First-principles data

A Sn-on-As substitution in ordered In0.5Ga0.5As0.5Sb0.5 (R3m) (with 14.3% tin) was studied in DFT (PBE) (remark: doubtful), where its total spin magnetic moment of the cell equals 0.471 μ_B and its maximum local spin moment equals 0.057 μ_B.
A sheet of Ge2SSe was studied in DFT (PBE), where its electron affinity equals 3.36 eV.
Within DFT (PBEsol), the (010) face of Mo2W (Fmmm) (4.4 Å thick film) is found to have a work function Φ of 4.54 eV.
Within DFT-LDA, TiAg2KCsTe4 (Pma2) (remark: doubtful) is found to have a CBM effective mass of 1.14 m_0.
TaSbO5 (Amm2) was studied in DFT (PBEsol), where its lattice parameter along the a axis equals 3.841 Å, its b equals 3.863 Å and its unit-cell parameter c equals 13.03 Å.
NiMgK2F6 (P4/mmm) was studied in r2SCAN meta-GGA, where its total magnetic moment per atom equals 0.20 μB/atom.
Within r2SCAN+D3(BJ), KNa2Cl3 (Immm) (remark: without LO-TO splitting) is found to have an ω_max(Γ) of 235 cm⁻¹.
CdMg2PI2Cl (P4/mmm) was studied in DFT (PBE), where its lattice parameter along the a axis equals 5.684 Å and its unit-cell parameter c equals 5.849 Å.
Within rev-vdW-DF2, a sheet of MnBi2S2Te2 (R3m) (1 layer) is found to have a mean nearest-neighbour distance of 2.814 Å, a height difference Δz between the highest and lowest atoms of 10.29 Å and a lattice parameter along the a axis of 4.092 Å.
A free-standing 2D crystal of AlSe (aluminum monoselenide) (C2/m) (2-layer) was studied in r2SCAN+D4, where its electron affinity equals 3.42 eV.
Within PW91, a (001)-cut slab of GaN (gallium nitride) (thickness ≈ 8 Å) is found to have an electron affinity of 4.44 eV.
Within DFT (PBE), the (11-20) surface of In5P4As (R3m) (6.4 Å film) is found to have a mean nearest-neighbour distance of 2.571 Å, a vertical distance between the film's topmost and bottommost nuclei of 4.925 Å and a shortest interatomic distance d_min of 2.540 Å.